| Formula | System | Theory | Remark | Shortest O–Ru bond [Å] | Longest O–Ru bond [Å] | r(O_surf–Ru_ads) [Å] |
|---|---|---|---|---|---|---|
| Ru(0001)-(2×2) with 0.25 ML of O in hcp sites | surface O atom (bonded to 3 Ru, and to Ru of the adsorbate; 0.1 Å above the adsorbate-free surface's top heavy atom) beside intact adsorbed (benzene)(1,3-cyclohexadiene)ruthenium, at a coverage of 0.99/nm² | r2SCAN+rVV10 | partly dissociated, with a bond stretched by over 18%; at best metastable, as a reacted form is lower | 2.00 | 2.09 | 2.38 |